Calculations on monoclinic CsTi2Cl7 [P21/m] with r2SCAN+U+rVV10 (remark: without LO-TO splitting) yield a highest phonon wavenumber at q = 0 (without LO–TO splitting) of 404 1/cm.